First-principles data

Y5Ir2O12 in C2/m / HSE06 (remark: doubtful: the cell isn't fully relaxed) / calculated E_gap 0.28 eV
SrNiGa3 in I4mm, (100) surface, 10.7 Å thick layer / HSE12s / calculated E_gap 0.00 eV
BaInP in P4/nmm, (100) surface, 11.3 Å thick layer / GAM / calculated E_gap 0.00 eV
Hf3NbN4 in R-3m, (11-20) surface, 6.3 Å thick layer / r²SCAN / calculated E_gap 0.00 eV
SrZrAs2O8 in C2/m / r2SCAN50 / calculated E_gap 9.08 eV
Ga2PAs, (110) slab, ~10 Å thick, outermost As replaced by N / HSE06 (remark: doubtful: the cells may differ in a second way, such as a distortion that only some of them made, so their differences needn't come from the stated change) / calculated E_gap 0.85 eV
RbIn4I5 in I4/m, (110) surface, 7.7 Å thick layer / HISS / calculated E_gap 3.25 eV
CdAs2 in P41212 / HISS / calculated E_gap 1.75 eV; vs lab value: CdAs2 (tetragonal, I4122): band gap = 1.0 eV
Sc2Pd2Ga in Immm, (100) surface, 4.3 Å thick layer / HSE06 / calculated E_gap 0.00 eV
Ga5N2PAs2 in R3m / HSEsol / calculated E_gap 0.00 eV
Ta3NbMo4 in Im-3m / HSE06 / calculated E_gap 0.00 eV
Ge4Se3Te in P21/m, 2D slab, 2-layer / HSE12s / calculated E_gap 1.47 eV